First-principles data

Task: estimate the transition-state theory on r²SCAN+rVV10 result for the reaction Si-O + NH3 → Si-NH2 + H-O of one molecule with one Si-O bond in amorphous Y2Si2O7 (at one 1.61 Å bond picked for a low transition state, with the attacked Si bonded to 4 O, and the leaving O to 1 Si and 2 Y at angles of 88° and 141° to the bond) (remark: not checked against measurements; a learned potential made the glass; other bonds change too; the search is unsure in glasses with a metal; the highest of 2 saddles; the attacked bond doesn't fully break; no tunnelling or back reaction).
Answer: log10 of the number of reactions per bond per second at 400 °C when equilibrated with the gas at 1 bar 1.8 and log10 of the number of reactions per bond per second at 900 °C when equilibrated with the gas at 1 bar 3.3

Task: estimate the LAK ΔSCF on r²SCAN geometries result for an In atom (with a share of the trapped electrons; neighbours O at 2.16, 2.22, 2.26 and 2.28 Å; nearest metal In at 2.87 Å; 1.91 Å from the defect) at an O vacancy with one H 2.3 Å away (charge -1; as H on metal; the missing O was bonded to 3 In; the metals nearest to the vacant site are In at 1.5 Å, In at 1.9 Å, In at 2.3 Å, In at 3.1 Å and In at 3.5 Å) in amorphous In-Ga-Zn oxide (In:Ga:Zn = 10:1:1) (remark: not checked against measurements; a learned potential made the glass; it may ionize in a larger cell; metals trap two of the electrons, and in HSE06 such forms are almost never as stable as charge +1; without the cell's charged background, about 0.2 eV higher per unit of positive charge).
Answer: In 3d binding energy relative to the average for indium in the defect-free film -0.14 eV

Task: estimate the DD-RSH-CAM result for a C atom occupying an Al lattice site in cubic ordered Ga0.875Al0.125As (#216) (ordered alloy).
Answer: C–As nearest-neighbour bond length for charge +1 2.10 Å, Δr(C) from the lattice site, q = +1 0.01 Å, C–As nearest-neighbour bond length for charge 0 2.12 Å, Δr(C) from the lattice site, q = 0 0.01 Å, C–As nearest-neighbour bond length for charge -1 1.98 Å and Δr(C) from the lattice site, q = -1 1.11 Å

Q: What does r²SCAN+rVV10//rev-vdW-DF2 give for *Al(CH3)3 decomposition to *Al(CH3)2 + *CH3 over the Al-terminated (110) facet of Al3Ta already covered by 17.9 Ta adatoms per nm² (slab cell with a surface area of 1.4 nm²) (remark: the same calculation in rev-vdW-DF2 missed its lab check on clean surfaces' barriers; no saddle, as the path falls straight to the products)?
A: The proposed-path E_max relative to infinitely separated product adsorbates is 1.31 eV and the apparent activation energy along the proposed path, relative to the reactant in the gas phase is -3.48 eV.

Task: estimate the HSE06 result for C_i near SiO2 on polar-face 4H-SiC (model 3) (5.0 Å into amorphous SiO2 from interface 2 (C face, (000-1), of 4H-SiC), bonded to 1 O + 1 Si at charge +2 and to 1 O + 2 Si at charge -2) (remark: one site in one model).
Answer: net spin moment, q = +1 1 μ_B, length of the shortest bond formed by the C atom, with O, charge state +1 1.168 Å, IAO charge of the C atom, charge state +1 -0.03 e and highest Hirshfeld atomic spin density, on O, q = +1 0.41 μ_B

Task: estimate the r²SCAN on r²SCAN+rVV10 geometries result for intact adsorbed MeNH2 on TiN(100) (clean surface) (areal coverage of 0.86 per square nanometer).
Answer: work function after adsorption 2.17 eV

Q: What does r²SCAN+rVV10//rev-vdW-DF2 give for the reaction Cu(P(CH3)3)(acac)* → Cu(CH3C(O)CHC(CH2)O)(P(CH3)3)* + H* on Cu(111) (acac: acetylacetonate) (remark: the same calculation in rev-vdW-DF2 missed its lab check)?
A: The activation barrier relative to the adsorbed reactant is 0.91 eV and the transition-state energy relative to the gas-phase reactant is -1.42 eV.

Q: What does HSE06 give for a defect pair of a Te atom occupying a P lattice site and a missing Ga atom in 3C-GaP (charge -1, spin 1/2, about Cs symmetry, nucleus: P with 4 Ga at 2.36 to 2.38 Å, 3.79 Å from the atom with the most spin, mean of 2 alike) (remark: the isotropic part lacks core polarization)?
A: The ³¹P A-tensor principal component of least magnitude is 23.9 MHz, the intermediate-magnitude principal value of the ³¹P hyperfine tensor is 24.9 MHz and the largest-magnitude eigenvalue of A(³¹P) is 78.3 MHz.

Task: estimate the result of a collision-limit estimate on r²SCAN-D4//PBE0-D3(BJ) for the gas-phase reaction LaCp2(tBu) → LaCp2 + tBu (remark: not checked against measurements).
Answer: log10 of an upper bound on the high-pressure rate constant in s⁻¹ at 200 °C -1.1, log10 of an upper bound on the high-pressure rate constant in s⁻¹ at 300 °C 2.7 and log10 of an upper bound on the high-pressure rate constant in s⁻¹ at 400 °C 5.5

Q: What does binary-encounter-Bethe (BEB) theory on Hartree-Fock orbitals with an ωB97M-V threshold give for gaseous GeHBr3 (name: tribromogermane) (remark: this method missed its lab check)?
A: The maximum total electron-impact ionization cross section is 14.7 Å².

Q: What does RPBE on rescaled rev-vdW-DF2 geometries give for Pt in place of one Ta atom 3.3 Å below the N-terminated ε-TaN(10-11) surface (remark: the same calculation in rev-vdW-DF2 missed its lab check on pure metals)?
A: The formation energy of substitutional Pt on the Ta site (referenced to the elemental solids) is 3.71 eV.

Q: What does r²SCAN on r²SCAN+rVV10 geometries give for a surface O atom (bonded to 3 Hf; 3.9 Å below the adsorbate-free surface's top heavy atom) beside reacted SiMe2Cl2 (split into C2H6ClSi (on O) and Cl (on Hf)) on amorphous HfO2 with 6.7 OH per nm² (coverage 0.84 per nm²) (remark: one small patch, and a learned potential made the glass; other products may be lower)?
A: The Bader effective charge of oxygen in the ground state is -1.27 e and the net Bader charge of the core-ionized oxygen atom, core-hole charge included is -0.78 e.

Q: What does HSE06 ΔSCF give for an In atom (bonded to 4 O at 2.07 to 2.31 Å and 1 S at 2.46 Å; bonded to the added S; 1.2 Å into the amorphous InGaZnO4 from the interface) at an O vacancy with added S (charge 0; 0.3 Å into the amorphous Al2O3 from the interface) in a stack of amorphous Al2O3 on an amorphous InGaZnO4 substrate (remark: atoms' shifts narrowly missed their lab check; one small model of the interface; includes a wider rearrangement of the stack)?
A: The In 3d core-level shift relative to the same atom in the defect-free structure is -0.16 eV.

Task: estimate the RPBE result for Mn substituting for Ru at the RuAl(110)/Ta-terminated WC-type TaN(0001) coincidence interface (one solute per 1.51 nm² of interface, lattice-matched at 6:10 surface cells with a 24.7° twist, mismatch strain of 1.6% and -0.5% taken up by TaN) (remark: not checked against measurements; an idealized interface, with no sites tried inside the TaN).
Answer: minimum segregation energy over all sites, relative to a substitutional site in bulk RuAl (negative if bound) 0.09 eV

Task: estimate the PBEsol result for hexagonal Co (#194) (under hydrostatic tension).
Answer: triaxial modulus 3B (three times the bulk modulus) 738 GPa

Task: estimate the rev-vdW-DF2 result for the band of the antisymmetric deformation of CH3 bonded to three Ru (2 modes per cell) at the reacting site after the step SiMe3* → SiMe2* + Me* (earlier: SiMe3(NMe2) dissociates at its bond to NMe2) on clean Ru(0001) surface (1.0 nm² per periodic cell) (remark: not checked against measurements; the product may have lower forms).
Answer: IR intensity per cell with the field normal to the surface 0.0 km/mol

Q: What does r2SCAN give for an O atom (bonded to 1 In, 1 Ga and 1 Zn; to 2 In and 1 Ga without the defect; 2.75 Å from the defect) at an O vacancy with two H 2.2 and 4.7 Å away (charge +2; as one H on metal and a hydroxyl; the missing O was bonded to 2 In, 1 Ga and 1 Zn; the metals nearest to the vacant site are Zn at 2.0 Å, Ga at 2.1 Å, In at 2.5 Å, In at 2.9 Å and Ga at 3.2 Å) in amorphous In-Ga-Zn oxide (In:Ga:Zn = 1:2:1) (remark: such values missed their lab check; a learned potential made the glass)?
A: The NQCC C_Q for ¹⁷O is 3.55 MHz and the EFG asymmetry parameter η is 0.38.

Task: estimate the optB88-vdW on rev-vdW-DF2 geometries result for an ordered monolayer of the carboxylic acid C12H24O2 (R-COOH → RCOO* + ½ H2, R = undecyl) on bare Au(111) (5.49 molecules per nm², 2 per cell) (remark: not checked against measurements; noisy by about 0.05 eV; without the herringbone reconstruction).
Answer: work function of the bare surface 5.49 eV

Task: estimate the r²SCAN+rVV10 result for Ca-W co-doped m-HfO2 (P21/c), 3.12 cat% Ca and 3.12 cat% W (stress-free, Hf30CaWO64 SQS supercell, one configuration) (remark: not checked against measurements).
Answer: smallest of the three pseudocubic lattice parameters 5.094 Å, intermediate-length cell edge in the pseudocubic setting 5.188 Å and longest pseudocubic lattice parameter 5.255 Å

Task: estimate the DD-PBE0 on HSE06 geometries result for a defect pair of a Si atom occupying an Al lattice site and a Si atom occupying an Al lattice site in corundum (Al2O3) (charge +1, spin 1/2, about C1 symmetry, nucleus: O with 1 Si at 1.70 Å and 2 Al at 1.85 to 1.96 Å, 2.45 Å from the atom with the most spin) (remark: this charge is never the stable one; the sign means little, as η is near 1).
Answer: C_Q(¹⁷O) 4.21 MHz

Task: estimate the LC-ωPBE-D3(BJ)/SMD//B3LYP-D4 result for the aqueous cleavage of the Ge-O bond of Ge(OH)3-OSiH3 (a cluster model of SiGe's oxide) by oxalic acid (3 further explicit waters, etchant at 1 mol/L, associative path) (remark: this method missed its lab check; the change with temperature is unreliable).
Answer: log10 of the Eyring rate constant per bond (s⁻¹) at 80 °C and 1 M etchant 2.9

Q: What does r2SCAN give for ZnTe (F-43m) with Sb on 6.25% of the Te sites (1.1×10²¹ cm⁻³) (periodic array of neutral dopants, at the undoped r2SCAN+rVV10 lattice, no spin-orbit coupling) (remark: the same calculation in HSE06 missed its lab check)?
A: The shift of the absorption edge to higher energy is 0.293 eV.

Q: What does HSE06 on r²SCAN geometries give for InAs:P (F-43m, N_P = 5.6×10²⁰ cm⁻³, 3.12% of As sites) (periodically arranged neutral impurities, cell dimensions from r2SCAN+rVV10 for the undoped crystal, no spin-orbit interaction) (remark: not checked against measurements)?
A: The conduction band velocity normalized to the undoped band's at the level one electron per dopant would reach (corrected for the dopant array's band folding) is 1, the fraction of spectral weight remaining in the unfolded conduction band at the one-electron-per-dopant filling level is 100 %, the P-projected weight of the conduction band at the E_F expected for one electron per dopant is 1.3 % and the site-projected conduction-band weight (replaced atom, before doping, at the level reached with one electron per dopant) is 1.2 %.

Q: What does DD-PBE0 on HSE06 geometries give for a defect pair of an As atom occupying a N lattice site and a Li atom occupying a Ga lattice site in wurtzite GaN (#186) (charge +1, spin 1/2, about C1 symmetry, nucleus: N with 3 Ga at 1.89 to 1.91 Å and 1 Li at 1.93 Å, 2.84 Å from the atom with the most spin) (remark: a lower, rearranged state exists)?
A: The a_iso(¹⁴N) is 15.3 MHz, the axial part b of the ¹⁴N hyperfine interaction (A∥ = a_iso + 2b) is 4.96 MHz, the ¹⁴N quadrupole coupling constant e²qQ/h is -1.41 MHz and the integrated spin magnetization in the atom's Voronoi volume is 0.098 electrons.

Q: What does r²SCAN ΔSCF on r²SCAN+rVV10 geometries give for a Cl atom (in BCl2; bonded to B) of the adsorbed product of the step BCl3 → BCl2* + Cl* on clean Pt(111) surface (areal coverage of 0.94 per square nanometer) (remark: its lab check passed, but had no case like this; the program warned about the relaxation's electronic state; the product may have lower forms)?
A: The Cl 2p3/2 BE (vs. E_F, one-point calibration to experiment) is 198.34 eV.

Task: estimate the ωB97M-V//ωB97X-D3(BJ) result for the gas-phase dissociative electron attachment e⁻ + Cu(OH)(iPr-amd) → Cu(OH)⁻ + iPr-amd (iPr-amd: N,N'-diisopropylacetamidinato) (remark: not checked against measurements).
Answer: thermochemical onset at 0 K 1.87 eV

Q: What does r²SCAN + T-matrix and Boltzmann transport give for a Ca atom occupying a Zn lattice site in rhombohedral ZnInGaO4 (#160) (modeled as ordered, uncharged defects at 1E20/cm³) (remark: this method missed its lab check; the real, disordered material conducts heat much less well)?
A: The κ_L ∥ c at 300 K is 15.6 W/(m·K).

Q: What does RPBE//rev-vdW-DF2 give for AlF3 adsorbed on Al-terminated D023-ZrAl3(110) (remark: the same calculation in rev-vdW-DF2 missed its lab check on binding energies)?
A: The harmonic-oscillator adsorption free energy at 10 Pa, 200 °C is -0.46 eV, the harmonic-oscillator adsorption free energy at 10 Pa, 300 °C is -0.21 eV and the harmonic-oscillator adsorption free energy at 10 Pa, 400 °C is 0.04 eV.

Task: estimate the r²SCAN ΔSCF on HSE06 geometries result for an N atom (bonded to 1 Al at 1.81 Å and 3 Ga at 1.92 to 2.02 Å; 2.0 Å from the defect's centre; 1.5 Å into the Al0.25Ga0.75N from the interface at the metal face (0001) of Al0.25Ga0.75N) at a Ga dangling bond (backed by three N) (charge 0; spin moment 1 μB; 0.5 Å into the Al0.25Ga0.75N from the interface at the metal face (0001) of Al0.25Ga0.75N) in a stack of SiO2/Al0.25Ga0.75N system (polar Al0.25Ga0.75N orientations) (remark: atoms' shifts narrowly missed their lab check; one small model of the interface; the mean of any spin-split line).
Answer: N 1s core-level shift relative to the same atom in the defect-free structure -0.15 eV

Q: What does LAK on r²SCAN geometries give for a Ga atom (bonded to 4 O; 2.95 Å from the defect) at interstitial H (charge +1; as a hydroxyl; nearest metals Ga at 2.3 Å, Zn at 2.3 Å, Ga at 2.7 Å, Ga at 3.0 Å and Ga at 3.6 Å) in amorphous Ga-Zn oxide (Ga:Zn = 5:1) (remark: such values missed their lab check; a learned potential made the glass)?
A: The NQCC C_Q for Ga-71 is 22.0 MHz.

Q: What does r²SCAN+rVV10 on rescaled r²SCAN geometries give for P bound to the Rh vacancy in cubic RhAl (#221) (P coordination: 8 Al + 6 Rh, vacancy E_f included, P ref.: PH3 with H2 evolved, Rh ref.: pure element) (remark: not checked against measurements)?
A: The heat of solution without zero-point correction is 3.65 eV and the zero-point-corrected dissolution energy (zero-point term from r²SCAN) is 3.44 eV.

Q: What does HSE06 on r²SCAN+rVV10 geometries give for Al/Mo-codoped Hf0.5Zr0.5O2 in the antipolar Pbca phase, 12.5 cation% Al and 6.25 cation% Mo (stress-free, Hf13Zr13Al4Mo2O64 SQS supercell, one configuration) (remark: not checked against measurements)?
A: The HOMO energy relative to the polar Pca2_1 phase, anion-aligned is 0.04 eV and the conduction band edge relative to that of the polar Pca21 phase, with levels aligned at the anions is 0.09 eV.